Calculated properties

B3LYP-D4/C-PCM with no outer waters gives aqueous-phase [CeCl(OH)(H2O)6]2+ (DD-8 geometry, singlet) a bond length from Ce to Cl of 2.656 Å, a bond length from Ce to hydroxide of 2.052 Å, a shortest bond length from Ce to water of 2.497 Å and a longest bond length from Ce to water of 2.556 Å.